Within DFT (LDA), Sc6BiSb (P-6m2) (remark: doubtful: it includes the strain energy of another functional's geometry) is found to have a formation enthalpy of -0.47 eV per atom.
Ga3V3N8 (P-6) was studied in PET-OMAD-S (machine-learned potential), where its formation enthalpy equals -0.59 eV per atom.
V3As2Se3 (P-62m) was studied in DFT (LDA) (remark: doubtful: it includes the strain energy of another functional's geometry), where its formation enthalpy equals -0.28 eV per atom.
AuCuSn2 (Imm2) was studied in DFT (LDA), where its formation enthalpy equals -0.14 eV per atom.
Within DFT-PBE, LaTiO2Se (P4/mmm) is found to have a formation enthalpy of -2.31 eV per atom.
CaZrAg2Pb2 (P-62m) was studied in PW91 (remark: doubtful: it includes the strain energy of another functional's geometry), where its formation enthalpy equals -0.20 eV per atom.
GeTiO4 (F-43m) was studied in MACE-MPA-0 (machine-learned potential), where its formation enthalpy equals -2.46 eV per atom.
InGaAlSb3 (Cm) was studied in PET-OMat-S+D3(BJ) (machine-learned potential), where its formation enthalpy equals -0.04 eV per atom.
Within r²SCAN+SOC, Sn5Ge4C (R3m) (remark: doubtful: it includes the strain energy of another functional's geometry) is found to have a formation enthalpy of 0.35 eV per atom.
Within DFT-PBE, AuLuSSe (R3m) is found to have a formation enthalpy of -1.00 eV per atom.
Within DFT-r2SCAN, lanthanum copper oxytelluride (P4/nmm) is found to have a formation enthalpy of -2.12 eV per atom.
HgInGaTe4 (Aem2) was studied in optB88-vdW, where its formation enthalpy equals -0.31 eV per atom.
Cu3Au-type PdCu3 was studied in PET-OMat-S (machine-learned potential), where its formation enthalpy equals -0.11 eV per atom.
rhombohedral BiAlO3 (R3c) was studied in r²SCAN+rVV10 (remark: doubtful: it includes the strain energy of another functional's geometry), where its formation enthalpy equals -2.39 eV per atom.
Within WC, GeSi9 (R3m) is found to have a formation enthalpy of 0.01 eV per atom.
Within WC, Pb3SSe2 (I4/mmm) (remark: doubtful: it includes the strain energy of another functional's geometry) is found to have a formation enthalpy of -0.54 eV per atom.